Task: estimate the r²SCAN result for CaP (space group P-62m).
Answer: electrons per atom (filled shells, P 3p) 4.5 and band centre from the valence band top (filled shells, P 3p) -2.57 eV

Task: estimate the r²SCAN result for Ti3CuO (space group Cmcm).
Answer: colour CIELAB (L*) 78, colour CIELAB (a*) 2, colour CIELAB (b*) 2 and colour CIELAB (C*) 3